{"formula": "V_Si near the nitrided SiO2/4H-SiC interface on the polar faces", "case": "1.3 Å into the 4H-SiC from interface 2, the C face, (000-1), of 4H-SiC against nitrided SiO2, at a site bonded to 2 C + 2 N", "xc": "HSE06 hybrid DFT", "remark": "one site in one model; one charge is only metastable; includes a wider rearrangement of the stack; this method missed its lab check", "position of the -2/-3 charge transition level relative to the valence-band maximum of 4H-SiC [eV]": 3.53, "EC − E(-2/-3) for 4H-SiC [eV]": -0.39, "trap energy ET − EV for the -2/-3 transition, with respect to the a-SiO2 valence band [eV]": 5.81, "Ec − E(-2/-3), amorphous SiO2 [eV]": 1.66}